Simulation summary

When Zr<sub>6</sub>C<sub>5</sub>N (P-3m1) is calculated with LAK, the density of states within about 0.4 eV of the Fermi level is 0.148 states/eV per atom.
We ran PBEsol on Zr replacing Ti (ZrTi) (6-fold site) in NbTi<sub>2</sub>CAs<sub>2</sub> (P3m1) (site fraction 1/8) and found that its density of states within about 0.4 eV of the Fermi level is 0.593 states/eV per atom.